amorphous Ta2O5 at a coverage of 4.7 OH/nm² after conversion of one O-H* site to O-Ru(CO)3(tmm·H)* by Ru(tmm)(CO)3 with no gaseous byproduct, reaction Ru(CO)3(tmm·H)* + H2 → RuH(CO)3* + tmm·H2, 1.27 nm² cell, gas at 10 Pa / transition-state theory on optB88-vdW//r²SCAN+rVV10 (remark: not checked against measurements; one patch of a glass that a learned potential made; the slab has a lower form; with estimated vibrations) / log10 of the rate constant of the reaction from the adsorbed state in s⁻¹ (250 °C) -2.8
m-ZrO2(-111) hydroxylated with 4.5 bridging OH nm⁻², reaction O-H* + MoCl5 → O-MoCl4* + HCl at a full inhibitor layer of butylphosphonic acid (bound by BuPO3H2 + OH* → PC4H10O3* + H2O; 4.5 per nm²), less one molecule per cell,, 1.33 nm² cell, gas at 10 Pa / transition-state theory on optB88-vdW//r²SCAN+rVV10 (remark: not checked against measurements; an unconfirmed saddle; the reference layer relaxed to a lower form; with estimated vibrations) / log10 of the rate constant of the reaction from the adsorbed state in s⁻¹ (400 °C) -0.2
a-HfO2 slab with 6.7 surface OH per nm², reaction [C4H7O2]* + HfCp(NMe2)3 → NMe2* + [C4H7O2]Hf(C5H5)(NMe2)2* (HfCp(NMe2)3 = (cyclopentadienyl)tris(dimethylamido)hafnium) at a full inhibitor layer of butanoic acid (bound by nPrCOOH + OH* → C4H7O2* + H2O; 5.0 per nm²), less one molecule per cell,, 1.19 nm² cell, gas at 10 Pa / transition-state theory on HSE06-D3(BJ)//r²SCAN+rVV10 (remark: not checked against measurements; from a constrained structure, not a true saddle; one patch of a glass that a learned potential made; with estimated vibrations) / log10 of the rate constant of the reaction from the adsorbed state in s⁻¹ (250 °C) -30.5
Cu2O(100) with 5.6 bridging OH/nm² (model of native copper oxide), reaction Ru(EtCp)2 → Ru(EtCp)* + EtCp* (Ru(EtCp)2 = bis(ethylcyclopentadienyl)ruthenium), 1.43 nm² cell, gas at 10 Pa / transition-state theory on optB88-vdW//r²SCAN+rVV10 (remark: r2SCAN+rVV10 missed its lab check on sticking probabilities; the saddle may be that of another motion; with estimated vibrations) / log10 of the rate constant of the reaction from the adsorbed state in s⁻¹ (250 °C) -17.5
amorphous SiO2 with 4.1 OH per nm², reaction O-[C5H13O2Si]* + Hf(NMe2)4 → O-Hf(NMe2)3* + [C5H13O2Si]NMe2 (Hf(NMe2)4 = tetrakis(dimethylamido)hafnium) at a full inhibitor layer of trimethoxy(propyl)silane (bound by Si(nPr)(OMe)3 + H* → SiC5H13O2* + CH4O; 2.8 per nm²), less one molecule per cell,, 1.45 nm² cell, gas at 10 Pa / transition-state theory on ωB97M-V//r²SCAN+rVV10 (remark: not checked against measurements; an unconfirmed saddle; one patch of a glass that a learned potential made; the slab has a lower form; with estimated vibrations) / log10 of the rate constant of the reaction from the adsorbed state in s⁻¹ (250 °C) -6.9
amorphous WO3 with 4.1 OH per nm² (a model of tungsten's native oxide), reaction [C4H12NSi]H* + Ru(EtCp)2 → [C4H12NSi]Ru(EtCp)* + EtCpH (Ru(EtCp)2 = bis(ethylcyclopentadienyl)ruthenium) at a full inhibitor layer of bis(dimethylamino)dimethylsilane (bound by SiMe2(NMe2)2 + 2 H* → SiC4H13N* + C2H7N; 2.0 per nm²), less one molecule per cell,, 1.46 nm² cell, gas at 10 Pa / transition-state theory on optB88-vdW//r²SCAN+rVV10 (remark: not checked against measurements; one patch of a glass that a learned potential made; with estimated vibrations) / log10 of the rate constant of the reaction from the adsorbed state in s⁻¹ (250 °C) -20.0
β-phase Si3N4(0001) covered by 6.0 OH and 6.0 NH per nm², reaction EtOH → OEt* + H* (by O-H scission, opening one of the surface's Si-N bonds; EtOH = ethanol), 1.50 nm² cell, gas at 10 Pa / transition-state theory on rev-vdW-DF2//r²SCAN+rVV10 (remark: this method missed its lab check on sticking probabilities; the slab has a lower form; with estimated vibrations) / log10 of the rate constant of the reaction from the adsorbed state in s⁻¹ (250 °C) -8.1
amorphous Si2N2O with 1.7 NH2, 3.4 OH and 3.4 NH per nm², reaction N-H* + MoOCl4 → N-MoOCl3* + HCl, 1.18 nm² cell, gas at 10 Pa / transition-state theory on optB88-vdW//r²SCAN+rVV10 (remark: r2SCAN+rVV10 missed its lab check on sticking probabilities; a lower path may exist; its edge-sharing tetrahedra may be unusually reactive; one patch of a glass that a learned potential made; other bonds change too; the slab has a lower form; with estimated vibrations) / log10 of the rate constant of the reaction from the adsorbed state in s⁻¹ (250 °C) 3.6
clean Pt(111) surface, reaction Mo(NMe2)4 → Mo(NMe2)3* + NMe2* (Mo(NMe2)4 = tetrakis(dimethylamido)molybdenum), 1.07 nm² cell, gas at 10 Pa / transition-state theory on optB88-vdW//r²SCAN+rVV10 (remark: r2SCAN+rVV10 missed its lab check on sticking probabilities; a higher saddle may lie on the way; crowded by its periodic images; its electronic state is in doubt; other bonds change too) / log10 of the rate constant of the reaction from the adsorbed state in s⁻¹ (250 °C) 7.4
bare Mo(110), reaction BuPO3H2 → C4H10O3P* + H* (by C-H scission; BuPO3H2 = butylphosphonic acid), 1.12 nm² cell, gas at 10 Pa / transition-state theory on rev-vdW-DF2//r²SCAN+rVV10 (remark: this method missed its lab check on sticking probabilities; with estimated vibrations) / log10 of the rate constant of the reaction from the adsorbed state in s⁻¹ (250 °C) 6.9
clean Ru(0001) surface, reaction HCOOH → CHO2* + H* (by C-H scission), 1.01 nm² cell, gas at 10 Pa / transition-state theory on optB88-vdW//r²SCAN+rVV10 (remark: r2SCAN+rVV10 missed its lab check on sticking probabilities; a lower path may exist; the saddle may be that of another motion) / log10 of the rate constant of the reaction from the adsorbed state in s⁻¹ (250 °C) 7.9
clean W(110) surface, reaction SiMe(NMe2)3 → SiMe(NMe2)2* + NMe2* (SiMe(NMe2)3 = tris(dimethylamino)(methyl)silane), 1.13 nm² cell, gas at 10 Pa / transition-state theory on rev-vdW-DF2//r²SCAN+rVV10 (remark: this method missed its lab check on sticking probabilities) / log10 of the rate constant of the reaction from the adsorbed state in s⁻¹ (250 °C) 12.6 / log10 of the reverse rate constant in s⁻¹ (250 °C) -5.2 / log10 of the reaction probability per collision (250 °C) 0.0
clean Cu(111) surface, reaction Ru(EtCp)2 → Ru(EtCp)* + EtCp* (Ru(EtCp)2 = bis(ethylcyclopentadienyl)ruthenium) at a full inhibitor layer of 1-octanethiol (bound by OctSH → C8H17S* + ½ H2; 6.1 per nm²), less one molecule per cell,, 1.48 nm² cell, gas at 10 Pa / transition-state theory on optB88-vdW//r²SCAN+rVV10 (remark: not checked against measurements; from a constrained structure, not a true saddle; the inhibitors move aside, over an unknown barrier; with estimated vibrations) / log10 of the rate constant of the reaction from the adsorbed state in s⁻¹ (250 °C) -45.4
a-Al2O3 slab with 7.2 surface OH per nm², reaction [C6H6N]* + GaMe3 → Me* + [C6H6N]GaMe2 (GaMe3 = trimethylgallium) at a full inhibitor layer of aniline (bound by aniline + OH* → C6H6N* + H2O; 4.5 per nm²), less one molecule per cell,, 1.11 nm² cell, gas at 10 Pa / transition-state theory on ωB97M-V//r²SCAN+rVV10 (remark: not checked against measurements; an unconfirmed saddle; one patch of a glass that a learned potential made; the slab has a lower form; with estimated vibrations) / log10 of the rate constant of the reaction from the adsorbed state in s⁻¹ (250 °C) -3.3
model of the native oxide film on cobalt, wurtzite CoO(0001) with bridging OH at a surface density of 5.7 nm⁻², reaction HfCl4 → HfCl3* + Cl* at a full inhibitor layer of aniline (bound by aniline + OH* → C6H6N* + H2O; 3.6 per nm²), less one molecule per cell,, 1.40 nm² cell, gas at 10 Pa / transition-state theory on HSE06-D3(BJ)//r²SCAN+rVV10 (remark: not checked against measurements; with estimated vibrations) / log10 of the rate constant of the reaction from the adsorbed state in s⁻¹ (250 °C) 10.8
clean TiN(100) surface, reaction HfCl4 → HfCl3* + Cl* at a full inhibitor layer of ethanol (bound by EtOH → C2H5O* + ½ H2; 6.7 per nm²), less one molecule per cell,, 1.78 nm² cell, gas at 10 Pa / transition-state theory on optB88-vdW//r²SCAN+rVV10 (remark: not checked against measurements; from a constrained structure, not a true saddle; the rate leaves out the wait in a deeper state, so may be far too fast; the top may be a constrained point on the way into the layer; with estimated vibrations) / log10 of the rate constant of the reaction from the adsorbed state in s⁻¹ (250 °C) 9.5